Computed values

## LaCuAuGaGe [Imm2], 1:1 superlattice
DFT (r2SCAN) results
avg. distance from Ga to its 5 NNs: 2.536 Å